Crystal  Space group  System  Method  Remark  Highest zone-center phonon [cm-1]
tetragonal BiTi2  No. 139  (100) plane strained biaxially by +2%  PBEsol  without LO-TO splitting  281
hexagonal RbTe4TlY2  No. 187  -  PET-OMat-S (machine-learned potential)  without LO-TO splitting  183
Ru2CoAl3  Cmmm  -  HISS  without LO-TO splitting  411
tetragonal Ag2MgS4Ti  No. 121  -  SevenNet-l3i5 (machine-learned potential)  without LO-TO splitting  387